- VCoGe (space group Pnma), (010)-oriented surface, 3.6 Å thin film: r2SCAN+rVV10 average DOS within approximately ±0.2 eV of the Fermi level 1.200 states/eV per atom
- Fe3Co (space group P4/nmm), (100) surface, 5.6 Å film: r2SCAN meta-GGA work function Φ 3.82 eV
- RhCu<sub>4</sub>Ag<sub>4</sub> (space group I4/mmm): MACE-MPA-0 (machine-learned potential) incompressibility 114 GPa
- Nb<sub>4</sub>TaIr<sub>11</sub> (space group Ama2), long dopant–dopant distance: PET-OMat-S (machine-learned potential) E(pair) − E(isolated defects) 0.081 eV
- Ta<sub>3</sub>VN<sub>3</sub> (space group Fmm2): r2SCAN meta-GGA volume 11.3 A^3/atom
- AlSb (aluminum antimonide) (space group Cm), (010)-oriented surface, 4.8 Å thin film: DFT (PBEsol) average nearest-neighbor distance 2.674 angstrom, vertical distance between the film's topmost and bottommost nuclei 2.886 angstrom, shortest interatomic contact 2.552 angstrom
- Sc<sub>2</sub>O (space group P-3m1), (11-20)-oriented surface, 6.4 Å thin film: HSE06 hybrid DFT (remark: doubtful: it includes the strain energy of another functional's geometry) surface energy per unit area 1.14 J/m²
- VPd<sub>3</sub>Cu<sub>2</sub> (space group P4/mmm): HSE06 hybrid DFT theoretical band-gap energy 0.00 eV
- Sc<sub>3</sub>As<sub>2</sub> (space group Pnma): DFT (PBEsol) formation energy from the elements -1.22 eV/atom
- NbWMo<sub>4</sub> (space group Cmm2), (010)-oriented surface, 6.7 Å thin film: HSE06 hybrid DFT work function Φ 4.82 eV
- MgAg<sub>2</sub>AsS<sub>4</sub> (space group I-4), Cd<sub>Ag</sub> defect (site 2 of 2), 1/8 substitution: mBEEF (remark: doubtful: it includes the strain energy of another functional's geometry) substitutional energy -1.25 eV
- TaN (tantalum nitride) (space group I4<sub>1</sub>md), (110)-oriented surface, 17.4 Å thin film: MS0 ionisation energy 3.08 eV